DFT results

Nb3Al (triniobium aluminide) (Pm-3n, #223), anti-site disordering, long-range order parameter S = 0.75, with 1 fully ordered and 0 fully disordered, static lattice, directionally averaged
functional: PBEsol + Kubo-Greenwood
remark: not checked against measurements
ρ_res: 83.0 uOhm cm

intermetallic Cu2Al3 (P-3m1, #164), random distribution of Al on the Cu sublattice, 15% of Cu sites, equivalent to 6.0 per 100 total lattice sites, no thermal vibrations, isotropic average
functional: PBEsol + Kubo-Greenwood
remark: a cell changed shape, which a film might not allow; it may no longer have this structure
ρ_res: 26.9 uOhm cm
concentration-normalised residual resistivity of the defects: 4.5 μΩ cm per % of sites

Cu (copper) (Fm-3m, #225), random distribution of Zn on the Cu sublattice, c = 25.0/100 per lattice site, no phonons, direction-averaged
functional: PBEsol + Kubo-Greenwood
ρ_res: 4.1 uOhm cm
concentration-normalised residual resistivity of the defects: 0.16 μΩ cm per % of sites

Al3Sc (Pm-3m), randomly placed Ti atoms on Sc sites, 12.0 per 100 lattice sites, or 48% of the Sc sites, atoms at rest, averaged over directions
functional: PBEsol + Kubo-Greenwood
remark: the extrapolation to zero broadening is over 20% unsure
ρ_res: 15.9 uOhm cm
concentration-normalised residual resistivity of the defects: 1.3 μΩ cm per % of sites

W (wolfram) (Im-3m, #229), random distribution of Rh on the W sublattice, c = 12.0/100 per lattice site, no phonons, direction-averaged
functional: r2SCAN + Kubo-Greenwood on PBEsol geometries
ρ_res: 56.2 uOhm cm
concentration-normalised residual resistivity of the defects: 4.7 μΩ cm per % of sites

CuAl2 (copper dialuminide) (I4/mcm, #140), random distribution of interstitial fluorine, c = 11.9/100 per lattice site, no phonons, direction-averaged
functional: PBEsol + Kubo-Greenwood
remark: not checked against measurements; a cell changed shape, which a film might not allow
ρ_res: 41.8 uOhm cm
concentration-normalised residual resistivity of the defects: 3.5 μΩ cm per % of sites

amorphous solid Ru36Si24N40, melt-quenched, static structure
functional: PBEsol + Kubo-Greenwood
remark: the same calculation in r2SCAN missed its lab check on glasses; the true value may be far higher, owing to localization; glasses richer in Si come out far too low; some light atoms bonded to each other; its elements have begun to separate, so it may depend on the cell's size; quenched so fast that a real film may be bonded otherwise; not fully relaxed; a learned potential made the glass
residual dc resistivity: 383 uOhm cm

TaC (tantalum monocarbide) (Fm-3m, #225), random distribution of Cu on the Ta sublattice, 24% of Ta sites, equivalent to 12.0 per 100 total lattice sites, no thermal vibrations, isotropic average
functional: PBEsol + Kubo-Greenwood
remark: not fully relaxed
ρ_res: 132 uOhm cm
concentration-normalised residual resistivity of the defects: 11 μΩ cm per % of sites

RhAl (Pm-3m), randomly placed Si atoms on Al sites, 11.8 per 100 lattice sites, or 24% of the Al sites, atoms at rest, averaged over directions
functional: PBEsol + Kubo-Greenwood
remark: over 15% unsure, as the sampled cells differ; the extrapolation to zero broadening is over 20% unsure; a cell changed shape, which a film might not allow
ρ_res: 12.3 uOhm cm
concentration-normalised residual resistivity of the defects: 1.0 μΩ cm per % of sites

Zr2Si (I4/mcm), randomly placed Zr vacancies, 6.2 per 100 lattice sites, or 9% of the Zr sites, begun with parallel moments, atoms at rest, averaged over directions, two spin channels in parallel
functional: LDA + Kubo-Greenwood on PBEsol geometries
remark: spin mixing could raise it; from only one cell; not fully relaxed; relaxed without spin
ρ_res: 133 uOhm cm
concentration-normalised residual resistivity of the defects: 21 μΩ cm per % of sites

Ni3Al (trinickel aluminide) (Pm-3m, #221), random distribution of Ni on the Al sublattice, 5.8 defects per 100 total sites or 23% of Al sites, initial moments parallel, no phonons, isotropic average, spin-up and spin-down conductivities summed
functional: r2SCAN + Kubo-Greenwood on PBEsol geometries
remark: the extrapolation to zero broadening is over 20% unsure; spin mixing could raise it; spin-orbit coupling, which is left out, would probably raise it; functionals differ widely on it; any ferromagnetism of this host is weak, and may not be real; this functional tends to overestimate metals' moments
ρ_res: 25.4 uOhm cm
concentration-normalised residual resistivity of the defects: 4.4 μΩ cm per % of sites

Mo (Im-3m), randomly placed Mn atoms on Mo sites, 12.0 per 100 lattice sites, begun with parallel moments, atoms at rest, averaged over directions, two spin channels in parallel
functional: PBEsol + Kubo-Greenwood
remark: spin mixing could raise it severalfold; functionals differ widely on it; from only two cells
ρ_res: 6.9 uOhm cm
concentration-normalised residual resistivity of the defects: 0.58 μΩ cm per % of sites

TiN (titanium mononitride) (Fm-3m, #225), random distribution of W on the Ti sublattice, 24% of Ti sites, equivalent to 12.0 per 100 total lattice sites, no thermal vibrations, isotropic average
functional: r2SCAN + Kubo-Greenwood on PBEsol geometries
ρ_res: 64.1 uOhm cm
concentration-normalised residual resistivity of the defects: 5.3 μΩ cm per % of sites

Rh (metallic rhodium) (Fm-3m, #225), random distribution of Cu on the Rh sublattice, c = 5.8/100 per lattice site, no phonons, direction-averaged
functional: LDA + Kubo-Greenwood on PBEsol geometries
ρ_res: 14.4 uOhm cm
concentration-normalised residual resistivity of the defects: 2.5 μΩ cm per % of sites

Ta2N (tantalum heminitride) (P-3m1, #164), random distribution of F on the N sublattice, 36% of N sites, equivalent to 12.1 per 100 total lattice sites, no thermal vibrations, isotropic average
functional: r2SCAN + Kubo-Greenwood on PBEsol geometries
remark: the lattice partly rebuilt itself on relaxing; a cell changed shape, which a film might not allow
ρ_res: 181 uOhm cm
concentration-normalised residual resistivity of the defects: 15 μΩ cm per % of sites

VSi2 (vanadium disilicide) (P6222, #180), vacancies created by randomly removing Si atoms, 3.2 defects per 100 total sites or 5% of Si sites, initial moments parallel, no phonons, isotropic average, spin-up and spin-down conductivities summed
functional: LDA + Kubo-Greenwood on PBEsol geometries
remark: spin mixing could raise it; the host has few or slow carriers, so it may be off severalfold
ρ_res: 127 uOhm cm
concentration-normalised residual resistivity of the defects: 40 μΩ cm per % of sites